First-principles data

With DFT-HSE06, we obtain for Sn3SiGe4 [P-43m] a volume of 26.7 Å³/atom. Calculations on Ga3AsSb2 [P3m1] (at 2 GPa) with HISS+SOC yield a volume of 25.6 Å³/atom. Calculations on MgHg4O5 [I-4] with r2SCAN+rVV10 yield a volume of 16.1 Å³/atom. Calculations on PdCuAsO [P4/nmm] with OFR2 yield a volume of 16.3 Å³/atom. Calculations on MgCd3Te4 [Amm2] with SCAN+rVV10 yield a volume of 34.1 Å³/atom. With r2SCANh+SOC, we obtain for RbNaZn2P2 [P-3m1] a volume of 22.9 Å³/atom. Calculations on B2NP [I-42d] (at 3 GPa) with PET-MAD-S 1.6 (machine-learned potential) yield a volume of 8.5 Å³/atom. Calculations on Rb2AsOF5 [I4mm] ((110)-plane biaxial strain: -1%) with vdW-DF2 yield a volume of 18.1 Å³/atom. Calculations on MgCdPb4S2Se4 [Cm] with DFT-PBEsol yield a volume of 26.6 Å³/atom. Calculations on La4Ga3Si5 [Cm] with DFT-r2SCAN yield a volume of 22.4 Å³/atom. With DFT-HSE06, we obtain for HfCu3S4 [P-43m] a volume of 22.5 Å³/atom. With MACE-MPA-0 (machine-learned potential), we obtain for InGaAl2As2Sb2 [P2] a volume of 28.0 Å³/atom.